Relaxed structures from a DFT study of COOH adsorbed on Rh(111) precovered with 1.3 acac per nm²

They can include metastable forms and reference structures, such as a clean host or a free molecule. Learned potentials proposed many of the starting structures, and made any amorphous part.

A slab (C11H15O6Rh100), relaxed in rev-vdW-DF2 with the first 50 atoms held:
132
Lattice="13.4753 0 0 -6.7377 11.67 0 0 0 25" pbc="T T F"
Rh 0 1.556 6
Rh 2.695 1.556 6
Rh 5.39 1.556 6
Rh 8.085 1.556 6
Rh 10.78 1.556 6
Rh -1.347 3.89 6
Rh 1.348 3.89 6
Rh 4.043 3.89 6
Rh 6.738 3.89 6
Rh 9.433 3.89 6
Rh -2.695 6.224 6
Rh 0 6.224 6
Rh 2.695 6.224 6
Rh 5.39 6.224 6
Rh 8.085 6.224 6
Rh -4.043 8.558 6
Rh -1.347 8.558 6
Rh 1.348 8.558 6
Rh 4.043 8.558 6
Rh 6.738 8.558 6
Rh -5.39 10.892 6
Rh -2.695 10.892 6
Rh 0 10.892 6
Rh 2.695 10.892 6
Rh 5.39 10.892 6
Rh 1.348 0.778 8.2
Rh 4.043 0.778 8.2
Rh 6.738 0.778 8.2
Rh 9.433 0.778 8.2
Rh 12.128 0.778 8.2
Rh 0 3.112 8.2
Rh 2.695 3.112 8.2
Rh 5.39 3.112 8.2
Rh 8.085 3.112 8.2
Rh 10.78 3.112 8.2
Rh -1.347 5.446 8.2
Rh 1.348 5.446 8.2
Rh 4.043 5.446 8.2
Rh 6.738 5.446 8.2
Rh 9.433 5.446 8.2
Rh -2.695 7.78 8.2
Rh 0 7.78 8.2
Rh 2.695 7.78 8.2
Rh 5.39 7.78 8.2
Rh 8.085 7.78 8.2
Rh -4.043 10.114 8.2
Rh -1.347 10.114 8.2
Rh 1.348 10.114 8.2
Rh 4.043 10.114 8.2
Rh 6.738 10.114 8.2
Rh 6.732 6.996 10.347
Rh 2.698 0.004 10.352
Rh 5.402 0.011 10.389
Rh 10.78 0.003 10.355
Rh -1.345 2.337 10.35
Rh 1.349 2.34 10.352
Rh 4.049 2.341 10.368
Rh 6.726 2.319 10.369
Rh 9.434 2.332 10.354
Rh -2.687 4.666 10.367
Rh -0.009 4.665 10.395
Rh 2.713 4.67 10.418
Rh 5.392 4.662 10.357
Rh 8.087 4.658 10.352
Rh -1.348 7.002 10.354
Rh 1.358 7 10.378
Rh 4.038 6.978 10.396
Rh 9.404 6.986 10.399
Rh -5.392 9.338 10.351
Rh -2.688 9.338 10.353
Rh 0.025 9.321 10.39
Rh 2.7 9.328 10.361
Rh 5.382 9.33 10.356
Rh 1.37 11.655 10.391
Rh 6.709 11.658 10.392
Rh 2.679 1.543 12.511
Rh 0.038 1.561 12.511
Rh 8.091 1.578 12.517
Rh 1.344 3.886 12.524
Rh 6.765 3.88 12.542
Rh 9.431 3.912 12.499
Rh -2.707 6.247 12.526
Rh -0.03 6.236 12.521
Rh 5.416 6.301 12.535
Rh -4.029 8.579 12.529
Rh -1.356 8.568 12.527
Rh 4.054 8.579 12.55
Rh 6.771 8.606 12.507
Rh -5.383 10.896 12.526
Rh -2.703 10.88 12.524
Rh 0.006 10.889 12.523
Rh 5.4 1.548 12.602
Rh 10.805 1.617 12.609
Rh -1.341 3.912 12.618
Rh 2.706 6.23 12.58
Rh 8.069 6.244 12.607
Rh 5.381 10.91 12.585
Rh 2.701 10.977 12.558
Rh 4.059 3.881 12.691
Rh 1.354 8.569 12.726
O 6.617 5.918 14.261
O 3.877 10.612 14.304
C 11.294 2.118 14.456
C 6.402 4.565 14.492
C 3.702 9.237 14.51
O 5.133 1.865 14.607
C 4.943 4.271 14.634
O 2.504 6.513 14.608
O -1.676 3.258 14.654
C 2.251 8.91 14.673
C 4.409 2.95 14.812
C 1.75 7.575 14.833
H 4.346 5.091 15.057
H 1.655 9.707 15.138
H 10.825 0.428 15.189
H 2.561 1.905 15.202
H 8.402 4.207 15.228
H -0.062 6.462 15.203
H 5.717 8.927 15.229
O 11.107 1.335 15.508
H 7.241 2.874 15.543
C 7.362 3.964 15.495
C 4.684 8.669 15.51
C 3.139 2.756 15.601
H 2.513 3.659 15.6
C 0.49 7.322 15.621
H 4.594 7.577 15.567
H -0.169 8.2 15.646
H 7.154 4.392 16.493
H 4.478 9.099 16.509
H 3.413 2.508 16.642
H 0.777 7.055 16.653

A slab (C11H15O6Rh100), relaxed in rev-vdW-DF2 with the first 50 atoms held:
132
Lattice="13.4753 0 0 -6.7377 11.67 0 0 0 25" pbc="T T F"
Rh 0 1.556 6
Rh 2.695 1.556 6
Rh 5.39 1.556 6
Rh 8.085 1.556 6
Rh 10.78 1.556 6
Rh -1.347 3.89 6
Rh 1.348 3.89 6
Rh 4.043 3.89 6
Rh 6.738 3.89 6
Rh 9.433 3.89 6
Rh -2.695 6.224 6
Rh 0 6.224 6
Rh 2.695 6.224 6
Rh 5.39 6.224 6
Rh 8.085 6.224 6
Rh -4.043 8.558 6
Rh -1.347 8.558 6
Rh 1.348 8.558 6
Rh 4.043 8.558 6
Rh 6.738 8.558 6
Rh -5.39 10.892 6
Rh -2.695 10.892 6
Rh 0 10.892 6
Rh 2.695 10.892 6
Rh 5.39 10.892 6
Rh 1.348 0.778 8.2
Rh 4.043 0.778 8.2
Rh 6.738 0.778 8.2
Rh 9.433 0.778 8.2
Rh 12.128 0.778 8.2
Rh 0 3.112 8.2
Rh 2.695 3.112 8.2
Rh 5.39 3.112 8.2
Rh 8.085 3.112 8.2
Rh 10.78 3.112 8.2
Rh -1.347 5.446 8.2
Rh 1.348 5.446 8.2
Rh 4.043 5.446 8.2
Rh 6.738 5.446 8.2
Rh 9.433 5.446 8.2
Rh -2.695 7.78 8.2
Rh 0 7.78 8.2
Rh 2.695 7.78 8.2
Rh 5.39 7.78 8.2
Rh 8.085 7.78 8.2
Rh -4.043 10.114 8.2
Rh -1.347 10.114 8.2
Rh 1.348 10.114 8.2
Rh 4.043 10.114 8.2
Rh 6.738 10.114 8.2
Rh 1.342 2.33 10.348
Rh 4.047 2.332 10.348
Rh -1.351 6.996 10.345
Rh -4.039 11.664 10.35
Rh 8.09 0.003 10.361
Rh 10.786 0.007 10.393
Rh 6.743 2.334 10.352
Rh 9.437 2.337 10.369
Rh 12.111 2.317 10.365
Rh -0.005 4.661 10.35
Rh 2.694 4.673 10.352
Rh 5.401 4.676 10.355
Rh 8.109 4.667 10.422
Rh 10.781 4.659 10.358
Rh 1.32 6.997 10.396
Rh 4.04 7.009 10.358
Rh 6.75 7.004 10.378
Rh 9.427 6.974 10.396
Rh -2.699 9.329 10.354
Rh 0 9.346 10.36
Rh 2.699 9.347 10.363
Rh 5.409 9.323 10.392
Rh 8.086 9.327 10.356
Rh -1.356 11.646 10.436
Rh -6.727 11.652 10.392
Rh 0.009 1.579 12.514
Rh 2.701 1.613 12.51
Rh 5.38 1.586 12.526
Rh 8.046 1.583 12.508
Rh -1.314 3.878 12.543
Rh 1.371 3.895 12.512
Rh 4.049 3.903 12.526
Rh 6.713 3.887 12.525
Rh 2.687 6.224 12.526
Rh 5.355 6.22 12.518
Rh -2.668 6.293 12.532
Rh 1.359 8.541 12.514
Rh -4.034 8.567 12.534
Rh -1.334 8.586 12.499
Rh 4.034 8.561 12.531
Rh 5.381 10.885 12.527
Rh 10.793 1.559 12.59
Rh -0.007 6.23 12.605
Rh 8.091 6.226 12.583
Rh -2.729 10.914 12.604
Rh -0.024 10.88 12.596
Rh -5.396 10.975 12.555
Rh 9.457 3.877 12.713
Rh 6.742 8.566 12.724
Rh 2.664 10.901 12.655
O -1.431 5.934 14.252
O -4.179 10.599 14.255
C -1.646 4.58 14.492
C -4.367 9.241 14.493
C 1.871 11.075 14.463
O 10.556 1.897 14.649
C 10.371 4.301 14.64
O 7.893 6.524 14.609
O 0.661 10.741 14.626
C 7.655 8.924 14.661
C 9.806 2.999 14.813
C 7.145 7.593 14.828
H 9.782 5.135 15.047
H 7.068 9.729 15.122
H 9.964 0.515 15.208
H 7.876 2.066 15.186
H 0.351 4.228 15.233
H 5.325 6.5 15.21
H -2.349 8.929 15.206
C -0.688 3.988 15.502
C -3.383 8.677 15.492
O 2.546 11.486 15.519
H -0.808 2.898 15.56
C 8.527 2.854 15.599
H 7.971 3.801 15.616
C 5.886 7.356 15.622
H -3.478 7.587 15.565
H 5.234 8.239 15.644
H -0.898 4.426 16.496
H -3.582 9.125 16.484
H 8.775 2.56 16.634
H 6.175 7.095 16.656

A slab (C11H15O6Rh100), relaxed in rev-vdW-DF2 with the first 50 atoms held:
132
Lattice="13.4753 0 0 -6.7377 11.67 0 0 0 25" pbc="T T F"
Rh 0 1.556 6
Rh 2.695 1.556 6
Rh 5.39 1.556 6
Rh 8.085 1.556 6
Rh 10.78 1.556 6
Rh -1.347 3.89 6
Rh 1.348 3.89 6
Rh 4.043 3.89 6
Rh 6.738 3.89 6
Rh 9.433 3.89 6
Rh -2.695 6.224 6
Rh 0 6.224 6
Rh 2.695 6.224 6
Rh 5.39 6.224 6
Rh 8.085 6.224 6
Rh -4.043 8.558 6
Rh -1.347 8.558 6
Rh 1.348 8.558 6
Rh 4.043 8.558 6
Rh 6.738 8.558 6
Rh -5.39 10.892 6
Rh -2.695 10.892 6
Rh 0 10.892 6
Rh 2.695 10.892 6
Rh 5.39 10.892 6
Rh 1.348 0.778 8.2
Rh 4.043 0.778 8.2
Rh 6.738 0.778 8.2
Rh 9.433 0.778 8.2
Rh 12.128 0.778 8.2
Rh 0 3.112 8.2
Rh 2.695 3.112 8.2
Rh 5.39 3.112 8.2
Rh 8.085 3.112 8.2
Rh 10.78 3.112 8.2
Rh -1.347 5.446 8.2
Rh 1.348 5.446 8.2
Rh 4.043 5.446 8.2
Rh 6.738 5.446 8.2
Rh 9.433 5.446 8.2
Rh -2.695 7.78 8.2
Rh 0 7.78 8.2
Rh 2.695 7.78 8.2
Rh 5.39 7.78 8.2
Rh 8.085 7.78 8.2
Rh -4.043 10.114 8.2
Rh -1.347 10.114 8.2
Rh 1.348 10.114 8.2
Rh 4.043 10.114 8.2
Rh 6.738 10.114 8.2
Rh 5.394 0.001 10.347
Rh 4.04 2.335 10.346
Rh 1.347 6.997 10.346
Rh 0.008 0.01 10.389
Rh 10.778 0.004 10.354
Rh -1.346 2.341 10.371
Rh 1.329 2.321 10.365
Rh 6.74 2.346 10.361
Rh 9.433 2.343 10.353
Rh -2.677 4.668 10.425
Rh -0.001 4.661 10.356
Rh 2.693 4.665 10.352
Rh 5.392 4.669 10.355
Rh 8.088 4.674 10.362
Rh -4.036 6.999 10.374
Rh -1.352 6.976 10.395
Rh 4.032 6.978 10.436
Rh 6.728 6.996 10.37
Rh -5.369 9.318 10.389
Rh -2.693 9.327 10.355
Rh -0.004 9.332 10.353
Rh 2.697 9.336 10.354
Rh 5.397 9.336 10.355
Rh -4.026 11.653 10.386
Rh 1.318 11.663 10.401
Rh 10.751 1.545 12.514
Rh 2.699 1.571 12.513
Rh 5.393 1.603 12.51
Rh 8.083 1.583 12.53
Rh 1.371 3.877 12.542
Rh 4.029 3.876 12.5
Rh 9.419 3.88 12.531
Rh 8.082 6.241 12.502
Rh 0.023 6.297 12.532
Rh -1.332 8.572 12.531
Rh 1.38 8.607 12.505
Rh 4.052 8.592 12.532
Rh 6.733 8.579 12.528
Rh -5.385 10.888 12.521
Rh 2.69 10.905 12.533
Rh 5.377 10.886 12.526
Rh 0.004 1.546 12.601
Rh -2.686 6.231 12.587
Rh 2.668 6.241 12.605
Rh 5.376 6.238 12.608
Rh -0.016 10.919 12.608
Rh -2.689 10.974 12.554
Rh -1.335 3.88 12.693
Rh 6.735 3.914 12.651
Rh -4.03 8.576 12.724
O 1.219 5.921 14.259
O -1.463 10.599 14.257
C 6.294 4.495 14.469
C 1.009 4.567 14.492
C -1.657 9.241 14.491
O -0.256 1.863 14.608
C -0.449 4.27 14.634
O -2.901 6.53 14.613
O 5.696 5.585 14.664
C -3.111 8.933 14.658
C -0.979 2.948 14.816
C -3.631 7.609 14.839
H -1.047 5.089 15.059
H -3.692 9.745 15.118
H 10.654 1.901 15.22
H 7.048 2.964 15.244
H 3.007 4.245 15.248
H 0.356 8.908 15.204
H 8.013 6.548 15.265
H 1.871 2.886 15.543
C 1.97 3.978 15.501
C -0.679 8.666 15.491
C 11.231 2.755 15.613
H 10.605 3.658 15.611
O 6.611 3.784 15.563
H -0.783 7.576 15.557
C 8.594 7.397 15.652
H 7.956 8.29 15.673
H 1.743 4.397 16.499
H -0.877 9.11 16.484
H 11.51 2.513 16.654
H 8.893 7.146 16.686
